First-principles data

* CrRuIrGa in F-43m: DFT-HSE06 (remark: not the ground state; doubtful: it includes the strain energy of another functional's geometry) ΔHf -0.46 eV/atom
* Ta3B4 in Immm, substitutional phosphorus on the boron site (9-fold site), site fraction 1/20: v2-sregTM average DOS within approximately ±0.4 eV of the Fermi level 0.295 states/eV per atom
* Nb6TaZr in Amm2: r²SCAN+SOC calculated bandgap energy 0.00 eV
* TaSn3Se8 in P-3m1: vdW-DF-C09 average DOS within approximately ±0.4 eV of the Fermi level 0.214 states/eV per atom